Mg2Ge2Sb3P (C2) was studied in DFT (PBEsol), where its hole mass (harmonic mean over directions) equals 0.117 m_e.
CoHf4Zr (P4/mmm) (-2.4% uniaxial strain along [001]) was studied in r2SCAN+SOC, where its computed band gap equals 0.00 eV.
Within DFT (PBEsol), Cu3V (Pmmn) is found to have a density of states within about 0.2 eV of the Fermi level of 0.544 states/eV per atom and an energy relative to the P4/mmm structure of 82.06 meV/atom.
Sr2YScAg4Zn4 (C2/m) was studied in MS-B86bl, where its density of states within about 0.4 eV of the Fermi level equals 0.718 states/eV per atom.
Sc2MgSiO6 (R-3) was studied in r2SCAN meta-GGA, where its electron effective mass equals 1.89 m_e.
Cu2KCsC4 (P4/mmm) was studied in SevenNet-0 (machine-learned potential), where its shear modulus (Hill average) equals 16.38 GPa, its Young's modulus (Hill average) equals 41.17 GPa, its elastic constant C11 equals 26.11 GPa, its elastic constant C12 equals 11.02 GPa, its elastic constant C13 equals -5.60 GPa and its elastic constant C33 equals 304.3 GPa.
Within B1WC, Al3InSe4 (P6_3mc) (on the lattice of InAl3Te4) is found to have a computed smallest direct gap of 1.334 eV and a median energy of the optical transitions of 5.446 eV.
AuPd3 (Cmmm) was studied in PET-OMAD-S (machine-learned potential), where its volume equals 15.1 Å³/atom.
MgZnSi2P4O16 (C2/m) was studied in SevenNet-0 (machine-learned potential), where its shear modulus (Hill average) equals 64.48 GPa, its Young's modulus (Hill average) equals 154.5 GPa, its Poisson's ratio (Hill average) equals 0.198, its longitudinal speed of sound in a polycrystal equals 7.044 km/s, its transverse speed of sound in a polycrystal equals 4.324 km/s and its elastic Debye temperature equals 647.9 K.
Pb7S2Se2Te3 (R-3m) was studied in DFT (PBEsol), where its volume equals 29.6 Å³/atom.
Within rVV10, C20H12N4S4 (C2/c) (at 2 GPa) (remark: without LO-TO splitting) is found to have a highest zone-center phonon of 3190 cm-1.
SnMg6O8 (Fm-3m) was studied in DD-PBE0, where its computed smallest direct gap equals 6.873 eV.